Crystal & Symmetry & System & Method & Remark & net spin within the atom's Voronoi cell [electrons] \\
\hline
3C-SiC & F-43m & B on C's site next to N on C's site, 3C polytype, charge +1, spin 1/2, about Cs symmetry, nucleus: C with 4 Si at 1.87 to 1.89 Å, 3.1 Å from the atom with the most spin, mean of 2 alike & r²SCAN on HSE06 geometries & - & 0.023 \\
baddeleyite-type hafnium oxide & - & complex formed by a fluorine substitutional on oxygen and a strontium substitutional on hafnium, charge 0, spin 1/2, on the O site with 3 Hf at a mean 2.08 Å, about C1 symmetry, nucleus: Hf with 7 O at 2.04 to 2.23 Å, 3.08 Å from the atom with the most spin & PBEsol on HSE06 geometries & this charge is never the stable one & -0.003 \\
ordered Hf₀.₅Zr₀.₅O₂ & Pc & manganese substitutional on hafnium, polar orthorhombic phase, Hf and Zr in alternate (001) planes, charge -2, spin 5/2, about C1 symmetry, nucleus: O with 2 Zr at 1.97 to 2.07 Å and 1 Mn at 2.21 Å, 2.21 Å from the atom with the most spin, mean of 2 alike & r²SCAN on HSE06 geometries & - & 0.044 \\
diamond cubic silicon & - & complex formed by tellurium at a substitutional site and the vacancy, charge 0, spin 1, about C3v symmetry, nucleus: Si with 4 Si at 2.35 to 2.37 Å, 2.37 Å from the atom with the most spin, mean of 6 alike & r²SCAN on HSE06 geometries & the ground state is unsure & 0.044 \\